DFT results

Formula & System & Functional & Remark & Result \\
\hline
amorphous In-Zn oxide (In:Zn = 2:1) & O atom (bonded to 2 In and 2 Zn; 3.91 Å from the defect) at an O vacancy holding two H (charge +2; as one H on metal and a hydroxyl; the missing O was bonded to 4 In; nearest metals In at 2.1 Å, In at 2.3 Å, In at 2.3 Å, In at 2.7 Å and Zn at 3.7 Å) & r2SCAN & such values missed their lab check; a learned potential made the glass & quadrupole coupling C_Q of ¹⁷O 2.36 MHz; field-gradient asymmetry η 0.29 \\
non-crystalline Ga-Zn oxide of metal composition Ga:Zn = 5:1 & O atom (bonded to 2 Ga and 1 Zn; 3.88 Å from the defect) at interstitial H (charge -1; as H on metal; nearest metals Ga at 1.7 Å, Ga at 1.8 Å, Ga at 2.8 Å, Ga at 3.0 Å and Ga at 3.6 Å) & LAK on r²SCAN geometries & such values missed their lab check; a learned potential made the glass; usually not the lowest form at this charge; includes a lasting rearrangement of the glass & quadrupole coupling C_Q of ¹⁷O 5.04 MHz \\
amorphous multicomponent oxide with In, Ga and Zn cations in a mole ratio of 2:1:3 & O atom (bonded to 2 In and 2 Zn; 2.96 Å from the defect) at interstitial H (charge +1; as a hydroxyl; nearest metals Zn at 2.4 Å, Zn at 2.4 Å, In at 2.5 Å, In at 2.6 Å and In at 2.7 Å) & LAK on r²SCAN geometries & such values missed their lab check; a learned potential made the glass & quadrupole coupling C_Q of ¹⁷O 3.82 MHz \\
amorphous multicomponent oxide with In, Ga and Zn cations in a mole ratio of 3:1:1 & O atom (bonded to 3 In; 2.44 Å from the defect) at interstitial H (charge -1; as H on metal; nearest metals Zn at 1.6 Å, In at 1.9 Å, In at 2.3 Å, Zn at 3.0 Å and Zn at 3.5 Å) & HSE06 on r²SCAN geometries & such values missed their lab check; a learned potential made the glass; usually not the lowest form at this charge & quadrupole coupling C_Q of ¹⁷O 3.89 MHz \\
non-crystalline In-Ga oxide of metal composition In:Ga = 3:1 & O atom (bonded to 3 In at 2.01 to 2.14 Å) (the lower in coupling of 2 such), pristine, quenched model 7 & r²SCAN with semicore states & such values missed their lab check; a learned potential made the glass & quadrupole coupling C_Q of ¹⁷O 4.16 MHz \\
non-crystalline In-Ga oxide of metal composition In:Ga = 2:1 & O atom (bonded to 3 In and 1 Ga; 3.87 Å from the defect) at interstitial H (charge +1; as a hydroxyl; nearest metals In at 2.5 Å, In at 2.5 Å, In at 2.8 Å, In at 3.0 Å and In at 3.1 Å) & HSE06 on r²SCAN geometries & such values missed their lab check; a learned potential made the glass & quadrupole coupling C_Q of ¹⁷O 1.73 MHz \\
amorphous InGaZnO4 (cooled at 270 K/ps) & O atom (bonded to 1 In, 1 Ga and 1 Zn; 3.48 Å from the defect) at an O vacancy with one H 4.0 Å away (charge -1; as H on metal; the missing O was bonded to 2 In and 1 Ga; the metals nearest to the vacant site are Zn at 1.7 Å, In at 2.0 Å, In at 2.5 Å, Zn at 3.0 Å and Ga at 3.5 Å) & LAK on r²SCAN geometries & such values missed their lab check; a learned potential made the glass; it may ionize in a larger cell; metals trap two of the electrons, and in HSE06 such forms are almost never as stable as charge +1; the sign means little, as η is near 1 & quadrupole coupling C_Q of ¹⁷O 3.59 MHz \\
amorphous multicomponent oxide with In, Ga and Zn cations in a mole ratio of 3:2:1 & O atom (bonded to 2 In and 1 Ga; 3.00 Å from the defect) at an O vacancy (charge +2; the missing O was bonded to 3 In and 1 Ga; nearest metals In at 2.3 Å, In at 2.4 Å, Ga at 2.4 Å, In at 2.5 Å and Ga at 3.7 Å) & HSE06 on r²SCAN geometries & such values missed their lab check; a learned potential made the glass & quadrupole coupling C_Q of ¹⁷O 5.47 MHz \\
amorphous Ga2O3 & O atom (bonded to 3 Ga; 3.52 Å from the defect) at interstitial H (charge +1; as a hydroxyl; nearest metals Ga at 2.4 Å, Ga at 2.5 Å, Ga at 2.8 Å, Ga at 3.0 Å and Ga at 3.1 Å) & r2SCAN & such values missed their lab check; a learned potential made the glass; includes a lasting rearrangement of the glass & quadrupole coupling C_Q of ¹⁷O 6.00 MHz; field-gradient asymmetry η 0.64 \\
amorphous In-Ga-Zn oxide (In:Ga:Zn = 1:4:1) & O atom (bonded to 1 In, 1 Ga and 1 Zn; 3.38 Å from the defect) at interstitial H (charge -1; as a hydroxyl; nearest metals Ga at 2.5 Å, In at 2.7 Å, In at 2.8 Å, In at 3.2 Å and Ga at 3.2 Å) & HSE06 on r²SCAN geometries & such values missed their lab check; a learned potential made the glass; metals trap two of the electrons, and in HSE06 such forms are almost never as stable as charge +1 & quadrupole coupling C_Q of ¹⁷O 4.96 MHz \\
non-crystalline In-Zn oxide of metal composition In:Zn = 5:1 & O atom (bonded to 4 In; 2.80 Å from the defect) at an O vacancy (charge 0; the missing O was bonded to 2 In and 1 Zn; nearest metals In at 1.2 Å, In at 2.1 Å, Zn at 2.2 Å, Zn at 3.1 Å and In at 3.4 Å) & r2SCAN & such values missed their lab check; a learned potential made the glass & quadrupole coupling C_Q of ¹⁷O 2.21 MHz; field-gradient asymmetry η 0.84 \\
non-crystalline In-Ga oxide of metal composition In:Ga = 1:5 & O atom (bonded to 3 Ga; 3.19 Å from the defect) at an O vacancy (charge +2; the missing O was bonded to 1 In and 2 Ga; nearest metals Ga at 2.1 Å, Ga at 2.4 Å, In at 2.5 Å, Ga at 3.6 Å and Ga at 3.6 Å) & r2SCAN & such values missed their lab check; a learned potential made the glass; includes a lasting rearrangement of the glass; the sign means little, as η is near 1 & quadrupole coupling C_Q of ¹⁷O 5.11 MHz; field-gradient asymmetry η 0.92 \\
non-crystalline In-Zn oxide of metal composition In:Zn = 1:2 & O atom (bonded to 4 Zn; 3.46 Å from the defect) at an O vacancy (charge 0; the missing O was bonded to 2 In and 1 Zn; nearest metals In at 1.6 Å, Zn at 1.6 Å, In at 2.1 Å, Zn at 2.9 Å and Zn at 3.2 Å) & LAK on r²SCAN geometries & such values missed their lab check; a learned potential made the glass & quadrupole coupling C_Q of ¹⁷O 1.93 MHz \\
amorphous In2O3 (a-In2O3) & O atom (bonded to 4 In at 2.12 to 2.38 Å), pristine, quenched model 5 & LAK on r²SCAN geometries & such values missed their lab check; a learned potential made the glass & quadrupole coupling C_Q of ¹⁷O -1.88 MHz \\
amorphous Ga-Zn oxide (Ga:Zn = 1:2) & O atom (neighbours Ga at 1.83 Å (which has 4 O), Ga at 1.89 Å (3 O), Zn at 1.98 Å (4 O); 2.81 Å from the defect) at interstitial H (charge -1; as H on metal; nearest metals Ga at 1.6 Å, Zn at 2.9 Å, Zn at 3.1 Å, Ga at 3.2 Å and Zn at 3.4 Å) & LAK on r²SCAN geometries & such values missed their lab check; a learned potential made the glass; usually not the lowest form at this charge & quadrupole coupling C_Q of ¹⁷O 5.49 MHz; field-gradient asymmetry η 0.55 \\
non-crystalline Ga-Zn oxide of metal composition Ga:Zn = 1:1 & O atom (bonded to 2 Ga and 1 Zn at 1.83 to 2.04 Å), pristine, quenched model 7 & LAK on r²SCAN geometries & such values missed their lab check; a learned potential made the glass & quadrupole coupling C_Q of ¹⁷O 4.23 MHz \\
non-crystalline Ga-Zn oxide of metal composition Ga:Zn = 1:5 & O atom (bonded to 2 Ga and 1 Zn; 2.95 Å from the defect) at interstitial H (charge -1; as H on metal; nearest metals Zn at 1.5 Å, Zn at 2.0 Å, Zn at 2.7 Å, Zn at 2.8 Å and Zn at 3.0 Å) & HSE06 on r²SCAN geometries & such values missed their lab check; a learned potential made the glass; usually not the lowest form at this charge & quadrupole coupling C_Q of ¹⁷O 5.37 MHz \\
non-crystalline In-Ga oxide of metal composition In:Ga = 1:1 & O atom (bonded to 3 In and 1 Ga; to 2 In and 1 Ga without the defect; 3.01 Å from the defect) at interstitial H (charge -1; as a hydroxyl; nearest metals Ga at 2.6 Å, In at 2.7 Å, In at 2.9 Å, In at 2.9 Å and Ga at 2.9 Å) & r2SCAN & such values missed their lab check; a learned potential made the glass; metals trap two of the electrons, and in HSE06 such forms are almost never as stable as charge +1; the sign means little, as η is near 1 & quadrupole coupling C_Q of ¹⁷O -3.57 MHz; field-gradient asymmetry η 0.95 \\
amorphous In-Ga-Zn oxide (In:Ga:Zn = 2:3:1) & O atom (bonded to 1 In and 2 Ga; 2.82 Å from the defect) at an O vacancy with one H 3.4 Å away (charge -1; as H on metal; the missing O was bonded to 2 In, 1 Ga and 1 Zn; the metals nearest to the vacant site are In at 1.5 Å, In at 1.8 Å, In at 2.6 Å, In at 2.8 Å and Ga at 3.4 Å) & HSE06 on r²SCAN geometries & such values missed their lab check; a learned potential made the glass; metals trap two of the electrons, and in HSE06 such forms are almost never as stable as charge +1 & quadrupole coupling C_Q of ¹⁷O 5.03 MHz \\
amorphous multicomponent oxide with In, Ga and Zn cations in a mole ratio of 5:1:6 & O atom (bonded to 1 In and 3 Zn at 1.89 to 2.29 Å), pristine, quenched model 5 & r²SCAN with semicore states & such values missed their lab check; a learned potential made the glass & quadrupole coupling C_Q of ¹⁷O 2.47 MHz \\
non-crystalline In-Ga oxide of metal composition In:Ga = 1:2 & O atom (bonded to 2 In and 1 Ga; 3.92 Å from the defect) at an O vacancy (charge +2; the missing O was bonded to 2 In and 1 Ga; nearest metals In at 1.6 Å, Ga at 2.6 Å, In at 2.6 Å, Ga at 3.1 Å and Ga at 3.6 Å) & HSE06 on r²SCAN geometries & such values missed their lab check; a learned potential made the glass; includes a lasting rearrangement of the glass & quadrupole coupling C_Q of ¹⁷O 4.28 MHz \\
amorphous multicomponent oxide with In, Ga and Zn cations in a mole ratio of 1:3:6 & O atom (bonded to 1 In, 1 Ga and 1 Zn; 3.53 Å from the defect) at an O vacancy holding one H (charge +1; as H on metal; the missing O was bonded to 3 In and 1 Zn; nearest metals In at 2.2 Å, In at 2.5 Å, Zn at 2.5 Å, In at 2.5 Å and In at 3.0 Å) & HSE06 on r²SCAN geometries & such values missed their lab check; a learned potential made the glass & quadrupole coupling C_Q of ¹⁷O 5.12 MHz \\